Simulation summary

a-InGaZnO₄ obtained at a quenching rate of 3 K ps⁻¹, O atom (bonded to 1 In, 1 Ga and 1 Zn at 1.80 to 2.16 Å), defect-free, quenched sample 1 / DFT (r2SCAN) (remark: such values missed their lab check; a learned potential made the glass) / ¹⁷O NMR quadrupolar coupling parameter C_Q 4.69 MHz / quadrupolar asymmetry 0.69